Task: estimate the DFT (r2SCAN) result for CdZn$_5$B$_2$P$_2$O$_{14}$ (P1, triclinic).
Answer: lattice parameter along the a axis 4.950 angstrom, b-axis length 8.015 angstrom, lattice constant c 8.172 angstrom, mass density 4.591 g/cm3, average distance from each atom to its closest neighbor 1.608 angstrom and d$_{min}$(O–first shell) 1.375 angstrom

Q: What does hybrid DFT (HSE06) give for ScCuBe$_2$Te$_4$ (Fmm2, orthorhombic) (remark: doubtful: a label or description may not fit the structure that was computed)?
A: The lattice parameter along the a axis is 8.206 angstrom and the b-axis length is 8.207 angstrom.

Task: estimate the DFT (r2SCAN) result for Ga$_3$Co$_2$Mg$_2$ (C2/m, monoclinic) ((001)-plane biaxial strain: +2%).
Answer: lattice parameter along the a axis 9.547 angstrom, b-axis length 3.801 angstrom, lattice constant c 6.539 angstrom, mass density 5.767 g/cm3, average distance from each atom to its closest neighbor 2.458 angstrom and d$_{min}$(Ga–first shell) 2.338 angstrom

Q: What does hybrid DFT (HSE06) give for SnBa$_2$Te$_3$ (C2/c, monoclinic) ((001)-plane biaxial strain: +0.75%)?
A: The lattice parameter along the a axis is 15.42 angstrom, the b-axis length is 7.006 angstrom, the lattice constant c is 9.615 angstrom, the mass density is 5.229 g/cm3, the average distance from each atom to its closest neighbor is 3.242 angstrom and the d$_{min}$(Ba–first shell) is 3.461 angstrom.